Crystal  System  Functional  Remark  0 K thermochemical threshold energy [eV]
gas-phase dissociative electron attachment e⁻ + AlMe2(SH) → AlMe2⁻ + SH  -  B2GP-PLYP-D3(BJ)//ωB97X-D3(BJ)  not checked against measurements  3.35
the gas-phase dissociative electron attachment e⁻ + GeMe3(OAc) → GeMe3⁻ + OAc  -  ωB97M-V//ωB97X-D3(BJ)  not checked against measurements  3.29
electron-induced cleavage of a free BO(OH) molecule into neutral BO, the OH⁺ fragment ion and 2 outgoing electrons  -  CCSD(T)//ωB97X-D3(BJ)  not checked against measurements  18.98
the gas-phase dissociative ionization e⁻ + PdOBr → PdBr + O⁺ + 2 e⁻  -  B2GP-PLYP-D3(BJ)//ωB97X-D3(BJ)  not checked against measurements  15.95
electron-induced loss of a singly charged hydrogen cation from gas-phase CF3CH2CHF2 leaving neutral CHF2CHCF3 and 2 free electrons  parent molecule: 1,1,1,3,3-pentafluoropropane  CCSD(T)//ωB97X-D3(BJ)  -  18.07
gas-phase dissociative electron attachment e⁻ + Te2 → Te⁻ + Te  parent molecule: ditellurium  B2GP-PLYP-D3(BJ)//ωB97X-D3(BJ)  not checked against measurements  0.60
electron-induced loss of a singly charged bromine cation from gas-phase SnHBr3 leaving neutral SnHBr2 and 2 free electrons  -  CCSD(T)//ωB97X-D3(BJ)  not checked against measurements  14.84
gas-phase ion-pair formation e⁻ + C5Me5H → C10H15⁺ (SMILES [CH2]C1=C(C)C(C)C(C)=C1C) + H⁻ + e⁻  parent molecule: pentamethylcyclopentadiene  ωB97M-V//ωB97X-D3(BJ)  not checked against measurements  9.51
e + C2HF → H + C2F+ + 2e (dissociative ionization, gas phase)  parent molecule: fluoroacetylene  r2SCAN-D4//ωB97X-D3(BJ)  -  16.50
gas-phase dissociative electron attachment e⁻ + AlCl2(Me-amd) → AlCl2 + Me-amd⁻  Me-amd: N,N'-dimethylacetamidinato  ωB97M-V//ωB97X-D3(BJ)  not checked against measurements  3.69
Cl⁻ formation from gaseous ZnCl(OSiH3) by electron-induced ion-pair dissociation, leaving Zn(OSiH3)⁺  -  ωB97M-V//ωB97X-D3(BJ)  not checked against measurements  9.62
e + TaCl4(OH) → Cl + TaCl3(OH)+ + 2e (dissociative ionization, gas phase)  -  B2GP-PLYP-D3(BJ)//ωB97X-D3(BJ)  not checked against measurements  10.50
the gas-phase dissociative electron attachment e⁻ + GaH3(C2H4) → GaH2(C2H4) + H⁻  -  r2SCAN-D4//ωB97X-D3(BJ)  not checked against measurements  2.10
electron-induced cleavage of a free WCl5(AsH3) molecule into neutral WCl5, the AsH3⁺ fragment ion and 2 outgoing electrons  -  PBE0-D3(BJ)//ωB97X-D3(BJ)  not checked against measurements  10.26
electron-induced loss of a singly charged fluorine cation from gas-phase CoF(OH) leaving neutral Co(OH) and 2 free electrons  -  r2SCAN-D4//ωB97X-D3(BJ)  not checked against measurements  22.94
e + CHFClI → Cl + CHFI+ + 2e (dissociative ionization, gas phase)  -  B2GP-PLYP-D3(BJ)//ωB97X-D3(BJ)  this method's mean absolute error is over its lab check's limit  11.39